Simulation summary

As on B's site next to interstitial H in cubic BAs (F-43m) (in its lowest form at each charge) was studied in DD-r2SCAN (remark: not checked against measurements), where its relaxation volume (charge +1, Fermi level at the valence band top) equals 20.7 Å³, its relaxation volume (charge +1, Fermi level at the conduction band bottom) equals 19.6 Å³, its slope of the formation energy with tensile biaxial strain in the (001) plane (charge +1, Fermi level at the valence band top) equals -288 meV/%, its slope of the formation energy with tensile strain under uniaxial stress along [110] (charge +1, Fermi level at the valence band top, minimum over orientations) equals -158 meV/% and its slope of the formation energy with tensile strain under uniaxial stress along [110] (charge +1, Fermi level at the valence band top, maximum over orientations) equals -125 meV/%.

Within optB88-vdW//rev-vdW-DF2, the reaction MoF6* + H* → MoF5* + HF* on Mo(110) precovered with 10.7 H per nm² (1.12 nm² cell) (remark: the same calculation in rev-vdW-DF2 missed its lab check on clean surfaces' barriers; a bond is so stretched that an adsorbate may be little more than its pieces; an adsorbed state may be short-lived; a ligand has nearly left the adsorbed molecule) is found to have an activation barrier from the separately adsorbed reactants of 1.34 eV.

bond scission in a free Si₂H₅ molecule to form SiH₂ and SiH₃ was studied in r2SCAN-D4//ωB97X-D3(BJ) (remark: not checked against measurements), where its bond dissociation energy at 0 K equals 2.65 eV.

(Mg, Hf)-codoped w-GaN with Mg on 16.7% and Hf on 16.7% of cation sites ((0001) growth plane, +2% biaxial strain, one quasi-random Ga₃₂Mg₈Hf₈N₄₈ simulation cell, free of domain walls) was studied in r²SCAN (remark: not checked against measurements), where its piezoelectric constant e33 equals 2.19 C/m², its piezoelectric constant e31 equals -0.33 C/m², its piezoelectric constant e15 equals -0.13 C/m² and its piezoelectric constant e31,f of a clamped film equals -1.40 C/m².

An Al interstitial defect in diamond cubic silicon (Fd3̄m, no. 227) (charge +2, spin 1/2, about Td symmetry, nucleus: Si with 4 Si at 2.35 to 2.36 Å, 9.73 Å from the atom with the most spin, mean of 12 alike) was studied in HSE06 (remark: the isotropic part lacks core polarization), where its principal ²⁹Si hyperfine value (smallest in size) equals -2.09 MHz, its principal ²⁹Si hyperfine value (middle in size) equals -2.18 MHz and its principal ²⁹Si hyperfine value (largest in size) equals -2.95 MHz.

Within HSE06, V_O defect in amorphous In-Ga-Zn oxide, In/Ga/Zn = 2/3/1 (174-atom cell, configuration 2) (remark: a learned potential made the glass; not checked against measurements; corrected for the glass's own relaxation) is found to have a long-range migration barrier from the deepest site (charge +2) of 1.88 eV.

Within transition-state theory on r2SCAN+rVV10, the reaction O-SiHCl2* + NH3 → O-SiHCl(NH2)* + HCl (co-reactant's ligand exchange; following O-H* + SiHCl3 → O-SiHCl2* + HCl; the grafted Si is bonded to one O of the surface) on α-cristobalite SiO2(101) with 4.9 single silanols per nm² (1.63 nm² cell) (remark: this method missed its lab check on barriers; the products lie above the transition state) is found to have a log10 of the rate constant of crossing the barrier in s⁻¹ (from the adsorbed state, 300 °C) of 7.9 and a log10 of the rate constant of crossing the barrier in s⁻¹ (from the adsorbed state, 400 °C) of 8.6.

wurtzite Al₀.₇₅Sc₀.₂₅N containing 8.33 at.% yttrium relative to total cations ((0001) film, ε_xx = ε_yy = -2%, single SQS cell (Al₃₂Sc₁₂Y₄N₄₈)) was studied in r²SCAN (remark: the same calculation in r2SCAN+rVV10 missed its lab check), where its optical permittivity perpendicular to c equals 5.01 and its optical permittivity along c equals 5.17.

The reaction Mn* + Cl* + Hhfac(g) → Mn(hfac)* + HCl(g) at a top Mn atom (originally bonded to 5 Cl) on MnCl₂ (101̄4) (surface area of 1.58 nm² per cell) was studied in RPBE//r2SCAN+rVV10 (remark: not checked against measurements), where its reaction energy of the ligand's uptake equals 0.91 eV.

Within ωB97X-D3(BJ), the complex of CoH(CO)₃ with CH₂CHCH₂SiH₂SiH₃ formed when Co(CH₂CHCH₂)(CO)₃ and Si₂H₆ exchange ligands in the gas phase (spin multiplicity 1) is found to have a Si-C distance (bond that the reaction forms) of 1.89 Å and a Si-C Mayer bond order (bond that the reaction forms) of 1.04.

antipolar orthorhombic (Pbca) Hf0.5Zr0.5O2 with Zn on 6.25% of the cation sites and compensating vacancies on 3.12% of the O sites (stress-free, one quasi-random Hf15Zr15Zn2O62 cell) was studied in r2SCAN+rVV10 (remark: not checked against measurements), where its energy relative to the polar Pca21 phase equals -10.3 meV per formula unit.

gaseous YI(OH) (name: hydroxoiodoyttrium) was studied in ωB97M-V//ωB97X-D3(BJ) (remark: not checked against measurements), where its adiabatic electron affinity equals 1.22 eV.

CH₃NH* → CH₃* + NH* on the Si-terminated ZrSi₂(021) surface (c < a < b) was studied in harmonic transition-state theory on RPBE//rev-vdW-DF2, where its log10 of the forward rate constant in s⁻¹ (200 °C) equals -10.9, its log10 of the forward rate constant in s⁻¹ (300 °C) equals -6.6, its log10 of the forward rate constant in s⁻¹ (400 °C) equals -3.6 and its log10 of the backward rate constant in s⁻¹ (300 °C, per site at unit coverages) equals -13.1.

Within r²SCAN, O vacancy near the amorphous HfO₂/amorphous In₃GaZn₂O₈ interface (2.8 Å into the amorphous In3GaZn2O8 from interface 2, total charge +2, reaction: H in the O vacancy + H on a nearby anion → the vacancy + H2) (remark: one path at one site in one model; the reactants have a lower arrangement; only H's modes are counted, with one too many at the saddle; not checked against measurements) is found to have a zero-point correction to the forward barrier (with hydrogen) of -0.077 eV, a zero-point correction to the forward barrier (with deuterium) of -0.055 eV, a zero-point correction to the reverse barrier (with hydrogen) of -0.019 eV, a zero-point correction to the reverse barrier (with deuterium) of -0.014 eV, a zero-point correction to the reaction energy (with hydrogen) of -0.058 eV and a zero-point correction to the reaction energy (with deuterium) of -0.041 eV.

Within HSE06 on r2SCAN geometries, an In atom (neighbours O at 2.08, 2.14, 2.16, 2.24, 2.26 and 2.29 Å; nearest metal Ga at 2.99 Å; 2.6 Å from the defect) at interstitial H (charge +1; as a hydroxyl; nearest metals In at 2.6 Å, In at 2.7 Å, In at 2.7 Å, Ga at 2.9 Å and In at 3.0 Å) in non-crystalline In–Ga–Zn oxide with [In]:[Ga]:[Zn] = 10:1:1 (remark: such values missed their lab check, which had only other elements; a learned potential made the glass) is found to have a quadrupole coupling C_Q of ¹¹⁵In of -273 MHz and a field-gradient asymmetry η of 0.52.

Within transition-state theory on HSE06-D3(BJ)//r2SCAN+rVV10, the reaction H* + H* → H2(g) (recombinative desorption) at the two atoms of one dimer (In-H and P-H) on otherwise bare InP(001)-(2×4) with surface heterodimers (A = 2.77 nm² per surface cell) (remark: r2SCAN+rVV10 missed its lab check on barriers) is found to have a log10 of the rate constant of crossing the barrier in s⁻¹ (400 °C) of 3.1, a log10 of the rate constant of crossing the barrier in s⁻¹ (550 °C) of 4.9 and a log10 of the rate constant of crossing the barrier in s⁻¹ (700 °C) of 6.2.

Within r²SCAN, heavily sulfur-doped ZnO (P63mc, 2.78% of the oxygen replaced, 1.2×10²¹ dopant atoms/cm³) (periodically repeated neutral dopants, lattice constants fixed at the undoped r2SCAN values) (remark: not checked against measurements) is found to have a mean linear lattice strain if the cell were freed of 0.467 %, a lattice strain along c if the cell were freed of 0.507 %, a lattice strain perpendicular to c if the cell were freed of 0.446 %, a linear lattice strain per dopant density of 3.97 Å³ and a computed change in the band gap from the dopants' lattice strain alone of -0.022 eV.

the reaction MoO2Cl* → MoOCl* + O* on Si-terminated Mo3Si(110) was studied in harmonic transition-state theory on rev-vdW-DF2 (remark: this method missed its lab check on barriers; the barrier may be far too high, as the path may not begin at the reactant's lowest pose), where its log10 of the forward rate constant in s⁻¹ (200 °C) equals 4.6, its log10 of the forward rate constant in s⁻¹ (300 °C) equals 6.1, its log10 of the forward rate constant in s⁻¹ (400 °C) equals 7.1 and its log10 of the backward rate constant in s⁻¹ (300 °C, per site at unit coverages) equals 6.7.

Within r2SCAN+rVV10, SiH4 adsorbed on bare zinc-blende ZnS(110) (molecular adsorption, coverage 0.82 nm⁻²) (remark: this method missed its lab check) is found to have an adsorption energy (negative if bound) of -0.39 eV.

Within r2SCAN+rVV10, the reaction Si-H + H2O → Si-OH + H2 of one molecule with one Si-H bond in hydrogenated amorphous silicon, with 10% H (modelled as H12Si108) (at one 1.49 Å bond picked as typical, with the attacked Si bonded to H at 1.49, H at 1.49, Si at 2.34 and Si at 2.36 Å, and the leaving H to 1 Si) (remark: not checked against measurements; a learned potential made the glass; some cells of the glass have a lower form) is found to have an energy of the molecule beside the bond before it reacts (relative to the free gas and the empty glass) of 0.48 eV.

The reaction MoOF4 → MoF4* + O* on bare TiN(100) (1.16 nm² cell, gas at 10 Pa) was studied in transition-state theory on rev-vdW-DF2//r2SCAN+rVV10 (remark: this method missed its lab check on sticking probabilities; with estimated vibrations), where its log10 of the rate constant of the reaction from the adsorbed state in s⁻¹ (250 °C) equals -6.9.

EtSH adsorbed on bare α-Al2O3(0001) (molecular adsorption, coverage 0.73 nm⁻²) was studied in r2SCAN+rVV10, where its net Bader charge on the adsorbate equals 0.03 e and its vacuum level shift on adsorption equals -0.51 eV.

Within r²SCAN, the complex formed by C replacing O and a H interstitial defect in bixbyite indium(III) oxide (Ia3̄, no. 206) (charge +1, C1 symmetry, local vibrational mode: the highest of 6, mainly a stretch of C-H) is found to have a share of the mode's kinetic energy (on the defect's H) of 0.93, a share of the mode's kinetic energy (on the defect's C) of 0.07 and an angle of the motion from a ⟨110⟩ direction (for the defect's H) of 20 degrees.

Within r2SCAN-D4//ωB97X-D3(BJ), the gas-phase dissociative electron attachment e⁻ + B(O)H → BH + O⁻ (remark: not checked against measurements) is found to have a thermochemical threshold energy at 0 K of 8.36 eV.

An O atom (bonded to 3 In; to 2 In and 1 Ga without the defect; 2.54 Å from the defect) at interstitial H (charge -1; as a hydroxyl; nearest metals Zn at 2.6 Å, Zn at 2.7 Å, Zn at 2.8 Å, In at 2.9 Å and In at 3.3 Å) in melt-quenched amorphous InGaZnO₄ (quench rate 270 K/ps) was studied in r²SCAN (remark: such values missed their lab check; a learned potential made the glass; metals trap two of the electrons, and in HSE06 such forms are almost never as stable as charge +1; includes a lasting rearrangement of the glass), where its quadrupole coupling C_Q of ¹⁷O equals 5.09 MHz and its field-gradient asymmetry η equals 0.34.

The etch step (*N)2SiF2 + COF2(g) → (*N)SiF3 + *N(COF) (COF2 breaking the Si-N back bond; once the site has reacted with 1 HF) on a-Si₃N₄ with coverages of 4.3 nm⁻² for F and 4.3 nm⁻² for NH (central Si with r(Si–F) = 1.58, 1.58 Å and r(Si–N) = 1.72, 1.74 Å before reaction, scissile bond 1.72 Å, A_cell = 1.16 nm²) was studied in HSE06-D3(BJ)//r2SCAN+rVV10 (remark: one patch of a glass that a learned potential made; one site of one small amorphous model; the surface is metastable, as it has a lower form), where its computed gap of the thin slab with its surface states (before the step) equals 5.04 eV, its highest occupied level of the slab (before the step, relative to vacuum) equals -6.97 eV and its lowest unoccupied level of the slab (before the step, relative to vacuum) equals -1.93 eV.

a stack of Al2O3 on As-terminated GaAs(001) (interface 2, the lower As-terminated (001) face of GaAs against Al2O3) was studied in HSE06 (remark: one small model of the interface; this method missed its lab check), where its valence band offset (VBM of GaAs less that of amorphous Al2O3) equals 3.64 eV and its conduction band offset (CBM of amorphous Al2O3 less that of GaAs) equals 0.55 eV.

the gas-phase reaction MoO2Br2 + SiH(OSiH3)3 → MoH(O)(OSi(OSiH3)3)Br2 (second reactant: a molecular model of a hydride; surface modeled: silica) was studied in r2SCAN-D4//ωB97X-D3(BJ) (remark: not checked against measurements), where its reaction enthalpy at 298 K equals -79.1 kJ/mol.

an O vacancy near the interface of amorphous HfO2 on amorphous InGaZnO4 (0.1 Å into the amorphous InGaZnO4 from interface 2, total charge 0, reaction: the O vacancy + H2 → 2 H on its cations) was studied in r²SCAN (remark: one path at one site in one model; not checked against measurements), where its energy of the transition state relative to the neutral site alone and H2 in the gas equals 0.80 eV and its energy of the final state relative to the neutral site alone and H2 in the gas equals 0.39 eV.

Within HSE06, K on C's site in 4H-SiC (P63mc) (on the 2b site with 4 Si neighbours at a mean 1.88 Å, with the pure elements as reservoirs) (remark: not checked against measurements) is found to have a formation energy with Fermi level at valence band top (charge 0) of 12.71 eV and a formation energy with Fermi level at valence band top (charge -2) of 17.93 eV.

the elementary step TiF₃* + * → TiF₂* + F* on Al₃Ti(110) with Al termination was studied in harmonic transition-state theory on optB88-vdW//rev-vdW-DF2 (remark: the same calculation in rev-vdW-DF2 missed its lab check on barriers), where its log10 of the forward rate constant in s⁻¹ (200 °C) equals 6.2, its log10 of the forward rate constant in s⁻¹ (300 °C) equals 7.4, its log10 of the forward rate constant in s⁻¹ (400 °C) equals 8.3 and its log10 of the backward rate constant in s⁻¹ (300 °C, per site at unit coverages) equals 10.9.

Within PBEsol, (Be, Ge)-codoped w-GaN with Be on 8.33% and Ge on 8.33% of cation sites (zero external stress, random alloy modelled by one Ga₄₀Be₄Ge₄N₄₈ SQS, no domain walls) (remark: not checked against measurements) is found to have a piezoelectric constant e33 of 0.64 C/m², a piezoelectric constant e31 of -0.40 C/m², a piezoelectric constant e15 of -0.26 C/m² and a piezoelectric constant e31,f of a clamped film of -0.55 C/m².